First-principles data

When neutral interstitial F in orthorhombic GeSi₃Sn₄ (Amm2) (32 atoms per supercell, pure elements as reference) is calculated with mBEEF (remark: doubtful: it includes the strain energy of another functional's geometry), the defect formation energy is -2.3 eV.
When a neutral Zn interstitial in Cd2Zn3S2Se3 (Imm2) (30-atom cell, from the pure elements) is calculated with optPBE-vdW (remark: doubtful: it includes the strain energy of another functional's geometry), the defect formation energy is 2.4 eV.
When neutral Ta on the Nb site in monoclinic Nb₄Si₃Ta (C2/c) (32 atoms per supercell, pure elements as reference) is calculated with SevenNet-l3i5 (machine-learned potential), the defect formation energy is 0.1 eV.
We ran DFT (LDA) on a neutral vacant Au site (next to 1 Au and 2 Ga) in orthorhombic Au₃GaSr₂ (Pmm2) (24 atoms per supercell, pure elements as reference) (remark: doubtful: it includes the strain energy of another functional's geometry) and found that its defect formation energy is 1.5 eV.